## LaPtAl$_{4}$Ge$_{2}$ in R$\bar{3}$m, No. 166
HSE06 hybrid DFT results
density of states within about 0.2 eV of the Fermi level: 0.168 states/eV per atom
shear modulus (Hill average): 53.78 GPa
Young's modulus (Hill average): 135.2 GPa
elastic constant C11: 177.3 GPa
elastic constant C12: 60.11 GPa
elastic constant C13: 47.72 GPa

## ScIrGa$_{2}$ in Cmcm, No. 63, at a pressure of 6 GPa
DFT-LDA results
density of states within about 0.2 eV of the Fermi level: 0.595 states/eV per atom